DFT results

When P in place of one Si atom 0.6 Å below the Si-terminated C54-TiSi2(111) surface (axes a < b < c) is calculated with BEEF-vdW on rescaled rev-vdW-DF2 geometries (remark: the same calculation in rev-vdW-DF2 missed its lab check on pure metals; the clean surface is partly reconstructed), the substitution energy (P taken from gaseous PH3 minus 3/2 H2, Si returned to solid Si) is -0.92 eV and the segregation energy (from the like site 4.4 Å deep, negative if this site is favored) is -0.49 eV. When Si-terminated tetragonal MoSi2(112) with one Mo atom 1.1 Å below the surface replaced by S (relaxed S position: off-site) is calculated with BEEF-vdW on rescaled rev-vdW-DF2 geometries (remark: the same calculation in rev-vdW-DF2 missed its lab check on pure metals; metastable, as the impurity lies lower away from the site), the substitution energy (S taken from gaseous H2S minus H2, Mo returned to solid Mo) is 2.23 eV and the segregation energy (from the like site 5.0 Å deep, negative if this site is favored) is -2.72 eV. When a single Rh dopant replacing a host atom 2.1 Å under the Mo(110) surface is calculated with BEEF-vdW on rescaled rev-vdW-DF2 geometries (remark: the same calculation in rev-vdW-DF2 missed its lab check on pure metals), the substitution energy (Rh taken from solid Rh, Mo returned to solid Mo) is 0.55 eV and the segregation energy (from the like site 4.4 Å deep, negative if this site is favored) is 0.01 eV. We ran rev-vdW-DF2 on a single Ag dopant replacing a host atom 4.1 Å under the Cu(111) surface (remark: this method missed its lab check on pure metals) and found that its substitution energy (Ag taken from solid Ag, Cu returned to solid Cu) is 0.44 eV. When Cu in place of one Ta atom 1.2 Å below the Si-terminated TaSi2(10-12) surface is calculated with rev-vdW-DF2 (remark: this method missed its lab check on pure metals), the substitution energy (Cu taken from solid Cu, Ta returned to solid Ta) is 1.66 eV and the segregation energy (from the like site 4.2 Å deep, negative if this site is favored) is -1.66 eV. We ran r2SCAN+rVV10 on rescaled rev-vdW-DF2 geometries on Ni-terminated δ-Ni2Si(100) with W substituted for one Ni atom 4.4 Å below the surface (unit cell with b < a < c) (remark: the same calculation in rev-vdW-DF2 missed its lab check on pure metals; the clean slab may be magnetic) and found that its substitution energy (W taken from solid W, Ni returned to ferromagnetic solid Ni) is 1.70 eV. When a single Ga_Si defect in the first atomic layer of Ni/Si-terminated NiSi(111) (unit cell with b < a < c) is calculated with RPBE on rescaled rev-vdW-DF2 geometries (remark: the same calculation in rev-vdW-DF2 missed its lab check on pure metals), the substitution energy (Ga taken from gaseous GaH3 minus 3/2 H2, Si returned to solid Si) is -1.29 eV and the segregation energy (from the like site 4.9 Å deep, negative if this site is favored) is -0.39 eV. When a substitutional chlorine impurity on a host site 4.6 Å below the stepped (211) face of iridium is calculated with RPBE on rescaled rev-vdW-DF2 geometries (remark: the same calculation in rev-vdW-DF2 missed its lab check on pure metals), the substitution energy (Cl taken from gaseous HCl minus ½ H2, Ir returned to solid Ir) is 5.41 eV. When a single W dopant replacing a host atom 4.2 Å under the Ru(0001) surface is calculated with RPBE on rescaled rev-vdW-DF2 geometries (remark: the same calculation in rev-vdW-DF2 missed its lab check on pure metals), the substitution energy (W taken from solid W, Ru returned to solid Ru) is -0.19 eV.